| crystal | symmetry | system | method | remark | calculated occupied-unoccupied gap [eV] |
|---|---|---|---|---|---|
| Zn4SeTe3 | P3m1 | Al substituting for Zn (site 2 of 4), 25% Al | GGA-PBEsol | - | 0.000 |
| 1T-hafnium(IV) sulfide | P-3m1 | Cu incorporated on the Hf sublattice (CuHf), 1 in every 9 substituted | rVV10 | - | 0.000 |
| copper(II) metasilicate | Pmma | Sn incorporated on the Si sublattice (SnSi), 25% Sn doping | PBEsol+SOC | not the ground state | 0.124 |
| Ga5Al2P3Sb4 | Cm | Bi incorporated on the Sb sublattice (BiSb) (site 2 of 4), 1 in every 12 substituted | r²SCAN | - | 0.000 |